Computed values

monoclinic lanthanum copper selenide (La<sub>6</sub>CuSe<sub>5</sub>) (C2/m), (010) facet, 19.1 Å thick film by PBEsol -> surface energy 0.97 J/m2